HSE06 hybrid DFT gives C₂LiO₂ in C2/m a calculated min. direct gap of 4.105 eV. HSE06 hybrid DFT gives Pb2Sn2Se2TeS in Cm (+1.6% uniaxial strain along [010]) a calculated min. direct gap of 0.591 eV, an energy relative to the unstrained structure of 1.325 meV atom⁻¹ and a uniaxial stress (tension positive) of 0.904 GPa. r2SCAN0 gives Al₃AsNP in Imm2 (-0.5% uniaxial strain along [010]) a calculated min. direct gap of 2.129 eV. GGA-PBEsol predicts that GaIn₅P₆ in P3m1 has a calculated min. direct gap of 0.435 eV.